Simulation summary

compound	symmetry	theory	remark	CBM effective mass [m0]
KGaO2	Pna21	HISS	-	0.41
Na4Mg2Zn2Sb3As	Fmm2, #42	AM05	-	0.07
ZnTa2N4	Fd-3m, #227	HISS	-	0.28
SrS3	P-421m	r2SCAN	-	0.65
Ge2Sn2S3Se	R3m, #160	MS-PBEl	-	0.18
Zn2SnGe2O8	C2/m, #12	r2SCAN	-	0.27
Sr3AsSb	Pmmn, #59	r2SCAN	-	0.51
CuZn2AlSe4	I-42m	r2SCAN	-	0.14
Cs2NaInBr5Cl	I4mm, #107	r2SCAN	-	0.37
Ba2RuGaO6	Fm-3m	rSCAN	not the ground state	1.15
K5ClI4	Immm, #71	PBEsol	-	0.34
Cs2KRbAg2P2	Pm, #6	r2SCAN	doubtful	0.41
AlNbO4	I41md	r2SCAN	-	2.00
Ca3S2BrCl	Cm, #8	r2SCAN	-	0.62
InAlGa2O6	Cm, #8	PBEsol	-	0.25
SnPb4Se2Te3	R3m, #160	BLYP	doubtful	0.13
InAl4Sb5	I-4, #82	PBEsol	doubtful	0.16
CaAgSeCl	R-3m	LDA (VWN)	-	0.29
Ba3PbZr2O9	P-3m1, #164	HSE06	-	0.66
PbGe2SeTe2	P3m1, #156	HSE06	-	0.20
LiAgGa2Se4	I-42m, #121	r2SCAN	-	0.17
Cs2Li3At5	C2/m, #12	SG4	-	0.25
Ce2N2S	P-3m1, #164	WC	-	2.87
LaBiO2Se	I4mm, #107	r2SCAN	-	0.28
Rb2CdZnSb2	P-6m2, #187	HSE06	-	0.06
NaCdP	P6_3/mmc, #194	r2SCAN	-	0.08
Cu2HOCl	P4mm, #99	optB88-vdW	doubtful: the gap is so narrow that the bands may be inverted	0.46
Rb2LiIrCl6	I4/m	r2SCAN	doubtful	0.84
CaMg3C6	Pm, #6	PBEsol+D3(BJ)	-	0.57
Sr2ThS4	Cmmm	MGGAC	-	0.71
Mg2AgAlS4	I-42m, #121	r2SCAN	-	0.26
HgGaCl	P3m1	r2SCAN+rVV10	-	0.29